Computed values

We ran hybrid DFT (HSE06) on Au3Hg2In3Te8 (space group P-4) and found that its formation energy per atom is -0.32 eV/atom.
When SrZrPd2 (space group P4/mmm) is calculated with MN12-SX, the N(E) within ~0.2 eV of E_F is 0.523 states/eV per atom.
When COSe (space group R3m) (on the lattice of COS) is calculated with optPBE-vdW (remark: without LO-TO splitting), the maximum zone-center phonon frequency (no LO-TO splitting) is 1938 cm⁻¹.
We ran DFT (r2SCAN) on BaLi2Se2 (space group I4/mmm) (remark: doubtful) and found that its CBM effective mass is 0.50 m_0.
We ran r²SCAN+rVV10 on Mg6Hf2ZrIn3 (space group C2/m) (at 4 GPa) and found that its N(E) within ~0.4 eV of E_F is 0.395 states/eV per atom.
We ran hybrid DFT (HSE06) on SrZn2 (space group Imma) (fixed SrAl2 cell) and found that its calculated band gap is 0.00 eV.
When CaZn2O3 (space group P31m) is calculated with hybrid DFT (HSE06), the calculated lowest direct bandgap is 3.167 eV.
We ran PET-OMAD-S (machine-learned potential) on CuSbTe2 (space group Pnma) and found that its wavenumber of the lowest-lying optical phonon at the Brillouin zone centre (negative if imaginary) is 16.63 cm⁻¹, its κ_l,avg (300 K) is 1.022 W/m-K and its orientation-averaged phonon thermal conductivity at 300 K for isotopically pure material is 1.027 W/m-K. In experiments on CuSbTe2 (phase not stated), the thermal conductivity is 1.34 W/(m K).
We ran hybrid DFT (HSE06) on Mg3Te2Cl2 (space group I213) and found that its CBM effective mass is 0.69 m_0.
When AgTlSe2 (space group R-3m) (+2.4% biaxial strain in the (11-20) plane, other dimensions held) is calculated with DFT (r2SCAN) (remark: without LO-TO splitting), the maximum zone-center phonon frequency (no LO-TO splitting) is 113 cm⁻¹.
We ran DFT-PBEsol on Mn2CoSn (space group F-43m) ((111) biaxial strain, ε = +2%) (remark: doubtful; without LO-TO splitting) and found that its maximum zone-center phonon frequency (no LO-TO splitting) is 247 cm⁻¹.
We ran DFT (LDA) on HfZrCo2Zn (space group Imm2) (remark: doubtful: it includes the strain energy of another functional's geometry) and found that its formation energy per atom is -0.42 eV/atom.
We ran r²SCAN+rVV10 on HfNbS2Te2 (space group P3m1) and found that its ρ is 6.499 g/cm3, its mean distance to the closest neighbouring atom is 2.621 Å, its lattice constant a is 3.653 Å, its unit-cell parameter c is 13.06 Å and its average nearest-neighbor distance at the 6-coordinate Nb site is 2.665 Å.
When LuAg2 (space group I4/mmm) is calculated with DFT (r2SCAN), the ab-plane ρ × λ is 15.69 10⁻¹⁶ Ω m² and the (ρλ)_c is 16.75 10⁻¹⁶ Ω m².
When Co2B (space group I4/mcm) is calculated with PBEsol+DMFT, the largest paramagnetic-state d-shell local moment at long times is 0.465 μB, the max. instantaneous d moment is 1.493 μB and the quasiparticle mass renormalization is 1.782.
We ran hybrid DFT (HSE06) on SrMg2AuGa (space group I4mm) (remark: doubtful: it includes the strain energy of another functional's geometry) and found that its formation energy per atom is -0.46 eV/atom.
We ran GAM on Na4AuBr3 (space group Cmmm) and found that its bulk modulus is 17 GPa.
We ran TM on BaAuZnIn (space group R3m) (remark: doubtful: it includes the strain energy of another functional's geometry) and found that its formation energy per atom is -0.35 eV/atom.
We ran HSE06+D3(BJ) on Ti2Sn3S4Se6 (space group P3m1) and found that its formation energy per atom is -0.83 eV/atom.
We ran r²SCAN+rVV10 on PtNi2Ge4 (space group R-3m) and found that its volume per atom is 15.1 Å³/atom.
When Ti3Ir2NiAl3 (space group P-62m) (+4.5% biaxial strain in the (0001) plane) is calculated with optB88-vdW, the volume per atom is 15.8 Å³/atom.
We ran vdW-DF2 on In2Ga2PSb3 (space group P3m1) (+1.6% [0001] uniaxial strain) (remark: without LO-TO splitting) and found that its maximum zone-center phonon frequency (no LO-TO splitting) is 255 cm⁻¹.
We ran DFT-PBEsol on Nb4CoIr3 (space group I4/mmm) and found that its v_L (polycrystal) is 5.410 km s⁻¹, its transverse acoustic velocity v_T in polycrystalline form is 2.728 km s⁻¹ and its θ_D from the mean sound velocity is 368.0 K.
When Ca4TaNbN6 (space group C2) is calculated with PET-OMat-S (machine-learned potential), the volume per atom is 15.6 Å³/atom.